Computed values

compound & symmetry & case & method & remark & result \\
\hline
Li$_7$Ba$_6$Cu$_3$MgGe$_4$Si$_2$S$_{24}$ & P1 & - & r2SCAN & - & average volume per atom 23.0 A^3/atom \\
BaLa23V7BO48 & Pm & - & HSE06 & the magnetic order is undecided & net spin moment 0.16 Bohr magnetons per atom \\
Co10As3 & P63/mmc & - & r2SCAN & - & shear modulus μ 35 GPa; Young's modulus of elasticity 96 GPa \\
Cd10Ga3O16 & R-3m & neutral O vacancy, O-rich & r2SCAN & - & defect formation energy 0.04 eV \\